We ran RPBE//r2SCAN+rVV10 on the removal of one surface atom as AlI(g) on aluminum (100) surface, bare before adsorption, with 3.1 × 10¹⁴ I atoms/cm² adsorbed (1.27 nm² supercell) (remark: not checked against measurements; a rebuilt layer, which a real surface needn't reach; an upper bound) and found that its removal energy (at the easiest site found, with any ligands taken from the surface) is 1.56 eV.
When the gas-phase abstraction Ru(CH3)Cp(CO)2 + CH3 → Ru(CH2)Cp(CO)2 + CH4 is calculated with PW6B95-D3(BJ)//ωB97X-D3(BJ) (remark: the same calculation in ωB97M-V missed its lab check on activation energies), the activation enthalpy at 298 K (from separated reactants, doublet path) is 34.5 kJ/mol.
When a surface Zn atom (bonded to 3 O, and to N of the adsorbate; 1.1 Å below the adsorbate-free surface's top heavy atom) beside the adsorbed product of the step O-H* + In(NMe2)3 → O-In(NMe2)2* + HNMe2 on hydroxyl-covered wurtzite-type ZnO(0001) bearing 5.6 bridge-bonded OH groups per square nanometer (areal coverage of 0.92 per square nanometer) is calculated with PBEsol ΔSCF on r2SCAN+rVV10 geometries (remark: its lab check passed, but had no case like this; the slab has an unscreened polarization field; the slab's own field lowers the top's lines by roughly 0.2 eV against the substrate's; the product may have lower forms; less sure, as electrons probably drifted into a level that the hole pulls down), the core-level Zn 2p3/2 binding-energy shift (relative to the substrate's own line) is 0.15 eV.
We ran RPBE//r2SCAN+rVV10 on Cl/ZrN(100) with 1.2 Cl atoms nm⁻² adsorbed on the originally clean surface (0.84 nm² supercell) and found that its work function is 3.36 eV and its change in work function from the unmodified surface is 1.24 eV.
We ran RPBE//rev-vdW-DF2 on MoO2I2* + Zn* → MoO2I* + ZnI* over Mo(110) at an Zn precoverage of 14.3 per nm² (supercell area of 1.12 nm²) (remark: an adsorbed state may be short-lived; it may split as it lands; no saddle, as the path falls straight to the products; the top lies below the separated reactants or products) and found that its energy of the proposed path's top above the separately adsorbed reactants is -0.24 eV.
When the reaction La(NMe2)3* → La vacancy + La(NMe2)3(g) at a top La atom (originally bonded to 8 Cl) on (10-10) surface of LaCl3 (1.96 nm² supercell) is calculated with ωB97M-V//r2SCAN+rVV10 (remark: not checked against measurements; a state may be metastable), the desorption energy of the etch product is 4.74 eV.
We ran r²SCAN on a Ga atom (neighbours O at 1.87, 1.88, 1.91, 1.94 and 2.30 Å; nearest metal Zn at 2.98 Å; 2.84 Å from the defect) at interstitial H (charge +1; as a hydroxyl; nearest metals Ga at 2.3 Å, In at 2.5 Å, In at 2.5 Å, Ga at 2.6 Å and Ga at 2.8 Å) in non-crystalline In–Ga–Zn oxide with [In]:[Ga]:[Zn] = 1:4:1 (remark: such values missed their lab check; a learned potential made the glass) and found that its quadrupole coupling C_Q of ⁷¹Ga is -18.0 MHz and its field-gradient asymmetry η is 0.36.
We ran r2SCAN+rVV10 on SiH(NMe2)3 adsorbed on α-cristobalite SiO2(101) with 4.9 F per nm² (non-dissociative adsorption, θ = 0.61 nm⁻²) and found that its shortest nonbonded distance from adsorbate H to surface F is 2.48 Å.